Computed values

Formula & Symmetry & Functional & Result \\
\hline
Ba₄La₂Cu₆O₁₃ (barium lanthanum copper oxide) & Fmmm, #69 & r2SCAN+U & electric field gradient Vzz at Ba 9.58 ×10²¹ V/m²; barium electric field gradient (EFG) asymmetry parameter 0.51; absolute value of the nuclear quadrupole coupling constant of barium 54.7 MHz; highest Ba NQR frequency 28.5 MHz; electric field gradient Vzz at La -10.9 ×10²¹ V/m²; lanthanum electric field gradient (EFG) asymmetry parameter 0.20 \\
Ba₃PdAs (barium palladium arsenide) & P2₁/c, #14 & r2SCAN+rVV10 & electric field gradient Vzz at As 2.33 ×10²¹ V/m²; arsenic electric field gradient (EFG) asymmetry parameter 0.74; absolute value of the nuclear quadrupole coupling constant of arsenic 17.5 MHz; highest As NQR frequency 9.53 MHz \\
intermetallic PrCoAl₄ & Pmma, #51 & r²SCAN & electric field gradient Vzz at Co -1.87 ×10²¹ V/m²; cobalt electric field gradient (EFG) asymmetry parameter 0.19; absolute value of the nuclear quadrupole coupling constant of cobalt 19.0 MHz; highest Co NQR frequency 4.05 MHz \\
Rb2NaNiF6 & I4/mmm & r2SCAN+U & electric field gradient Vzz at Rb -1.08 ×10²¹ V/m²; rubidium electric field gradient (EFG) asymmetry parameter 0.00; absolute value of the nuclear quadrupole coupling constant of rubidium 3.49 MHz; highest Rb NQR frequency 1.74 MHz; electric field gradient Vzz at Na 0.69 ×10²¹ V/m²; sodium electric field gradient (EFG) asymmetry parameter 0.00 \\
W₂MoB (tungsten molybdenum boride) & Cmcm, #63 & r²SCAN & electric field gradient Vzz at B 0.39 ×10²¹ V/m²; boron electric field gradient (EFG) asymmetry parameter 0.22; absolute value of the nuclear quadrupole coupling constant of boron 0.385 MHz; highest B NQR frequency 0.194 MHz \\
intermetallic Ba₂RhZn & P6₃/mmc, #194 & r2SCAN+rVV10 & electric field gradient Vzz at Ba -5.27 ×10²¹ V/m²; barium electric field gradient (EFG) asymmetry parameter 0.00; absolute value of the nuclear quadrupole coupling constant of barium 30.1 MHz; highest Ba NQR frequency 15.0 MHz; electric field gradient Vzz at Rh 6.97 ×10²¹ V/m²; rhodium electric field gradient (EFG) asymmetry parameter 0.00 \\
Ba₃CrS₅ (barium chromium sulfide) & P6₃/mcm, #193 & r²SCAN & electric field gradient Vzz at Ba -13.8 ×10²¹ V/m²; barium electric field gradient (EFG) asymmetry parameter 0.80; absolute value of the nuclear quadrupole coupling constant of barium 78.7 MHz; highest Ba NQR frequency 43.3 MHz; electric field gradient Vzz at Cr -0.64 ×10²¹ V/m²; chromium electric field gradient (EFG) asymmetry parameter 0.00 \\
ilmenite NaSbO3 & R-3 & r²SCAN & electric field gradient Vzz at Na 0.087 ×10²¹ V/m²; sodium electric field gradient (EFG) asymmetry parameter 0.00; absolute value of the nuclear quadrupole coupling constant of sodium 0.220 MHz; highest Na NQR frequency 0.110 MHz; electric field gradient Vzz at Sb 3.37 ×10²¹ V/m²; antimony electric field gradient (EFG) asymmetry parameter 0.00 \\
CsGe2Cl5 & I4/mcm & r2SCAN+rVV10 & electric field gradient Vzz at Cs -1.43 ×10²¹ V/m²; cesium electric field gradient (EFG) asymmetry parameter 0.00; absolute value of the nuclear quadrupole coupling constant of cesium 0.118 MHz; highest Cs NQR frequency 0.025 MHz; electric field gradient Vzz at Ge 15.1 ×10²¹ V/m²; germanium electric field gradient (EFG) asymmetry parameter 0.55 \\
Au1 Br2 Cl3 Rb6 & C2/m, #12 & r2SCAN+rVV10 & electric field gradient Vzz at Br 0.98 ×10²¹ V/m²; bromine electric field gradient (EFG) asymmetry parameter 0.21; absolute value of the nuclear quadrupole coupling constant of bromine 7.35 MHz; highest Br NQR frequency 3.70 MHz \\
NiPd₃Ge₂ (nickel palladium germanide) & Ibam, #72 & r²SCAN & electric field gradient Vzz at Ni 2.03 ×10²¹ V/m²; nickel electric field gradient (EFG) asymmetry parameter 0.96; absolute value of the nuclear quadrupole coupling constant of nickel 7.94 MHz; highest Ni NQR frequency 4.54 MHz; electric field gradient Vzz at Ge -5.58 ×10²¹ V/m²; germanium electric field gradient (EFG) asymmetry parameter 0.10 \\
K₃U₂HfS₆ (potassium uranium hafnium sulfide) & C2/m, #12 & r²SCAN & electric field gradient Vzz at Hf -2.99 ×10²¹ V/m²; hafnium electric field gradient (EFG) asymmetry parameter 0.27; absolute value of the nuclear quadrupole coupling constant of hafnium 244 MHz; highest Hf NQR frequency 51.9 MHz \\